AlN2Ti [I4_1/amd, #141], Zn diffusion via vacancies, ordered alloy, substitutional on the N site, paired with a N vacancy by PBEsol on r2SCAN geometries (remark: the same calculation in r2SCAN missed its lab check) -> diffusion activation energy at constant vacancy concentration 2.47 eV
polar orthorhombic HfO2 (space group Pca2₁), stress-free, uniform polarization reversal through the tetragonal structure by PBEsol (remark: not checked against measurements) -> activation barrier for ferroelectric switching 79.8 meV per formula unit
α-aluminium oxide, Al interstitial, charge -2, spin 1/2, about C3 symmetry, nucleus: Al with 3 O at 1.81 Å and 1 Al at 2.25 Å, 4.67 Å from the atom with the most spin by r2SCAN on HSE06 geometries (remark: the state is in doubt) -> ²⁷Al nuclear quadrupole coupling constant (NQCC) -10.4 MHz, net spin within the atom's Voronoi cell 0.005 electrons
Al3Ni [Pnma], jump of one host Al atom into a neighboring Al vacancy, 2.72 Å jump with fractional vector -0.34, 0.11, 0.27, from the 8d Al site to an equivalent one by RPBE (remark: not checked against measurements) -> forward hop barrier 0.59 eV
bare NiAl(110), Cl atom (bonded to 2 Al and Ni of the surface) of reacted SOCl2 (split into OS (on Al and Ni) and 2 × Cl (on Al and Ni)), coverage 1.08 per nm² by r2SCAN on r2SCAN+rVV10 geometries (remark: other products may be lower) -> Cl Bader charge (ground state) -0.76 e, final-state Bader charge of Cl, including the core-hole charge -0.14 e, core-hole-induced increase in the adsorbate's Bader electron count (overestimates CT) 0.45
adlayer of atomic Si on Ru/Si-terminated CsCl-type RuSi(110), cell cross-section 0.97 nm^2 by rev-vdW-DF2 (remark: not checked against measurements; lies above a mixture of thinner and denser layers in rev-vdW-DF2) -> E_f per adsorbate at 4.1 nm⁻² (average, referenced to SiH4(g) and H2(g)) -0.32 eV, E_f per adsorbate at 6.2 nm⁻² (average, referenced to SiH4(g) and H2(g)) -0.31 eV, E_f per adsorbate at 8.2 nm⁻² (average, referenced to SiH4(g) and H2(g)) -0.34 eV
O in place of one Ti atom 0.6 Å below the Si/Ti-terminated C54-TiSi2(131) surface, axes a < b < c, O relaxes off the site by rev-vdW-DF2 (remark: metastable, as the impurity lies lower away from the site) -> vertical position of O above the clean surface's outermost atoms 0.76 Å, O displacement from the ideal lattice site 2.02 Å, O–Si nearest-neighbour distance 1.71 Å, atoms-in-molecules (AIM) charge of oxygen -1.58 e, maximum atomic displacement d_max in the host 0.24 Å
the gas-phase dissociation TiF3(NH2) → TiF2(NH2) + F by ωB97M-V//ωB97X-D3(BJ) (remark: not checked against measurements) -> bond dissociation energy D_0 5.64 eV
fluorine at the coincidence-lattice interface of molybdenum (110) with the nitrogen-terminated (0001) face of WC-type TaN, most stable interstitial configuration, interfacial area of 1.05 nm² per solute, 15:14 surface-cell matching, rotated 0.4°, strains of 1.4% and -0.7% applied to TaN by r2SCAN (remark: not checked against measurements; an idealized interface, with no sites tried inside the TaN) -> segregation energy relative to a substitutional site in bulk Mo (negative = favorable segregation) -2.18 eV
alpha-quartz SiO2 [P3221], Ge on Si's site next to a vacancy of O, charge +1, spin 1/2, about C1 symmetry, nucleus: O with 1 Si at 1.61 Å and 1 Ge at 1.75 Å, 1.75 Å from the atom with the most spin, the 3rd highest in isotropic coupling's size of 3 such by PBEsol on HSE06 geometries (remark: this charge is never the stable one) -> Fermi contact hyperfine coupling a_iso of ¹⁷O -35.7 MHz, axial component of the ¹⁷O hyperfine tensor, (A∥ − A_iso)/2 -22.3 MHz, eQV_zz/h at the ¹⁷O nucleus -5.80 MHz, net spin within the atom's Voronoi cell 0.131 electrons
dissociation of adsorbed SiHOCH3 to adsorbed CH3O and SiH on Si-terminated HfSi(210) (lattice constants b < c < a) by optB88-vdW//rev-vdW-DF2 (remark: the same calculation in rev-vdW-DF2 missed its lab check) -> E_a from the adsorbed reactant 0.40 eV
Gd-substituted polar orthorhombic ZrO2 with Gd on 6.25% of cation sites and 1.56% of the O sites vacant to compensate it, (001) film, +3% biaxial strain, Zr30Gd2O63 SQS cell, homogeneous polarization switching via Pbcm with O crossing the cation planes by PBEsol (remark: not checked against measurements) -> activation barrier for ferroelectric switching 154.8 meV per formula unit, energy offset of the reversed-polarization state from the starting state, without dopant migration 11.6 meV per formula unit, P_sp (half the switching charge along c) 71.4 μC/cm2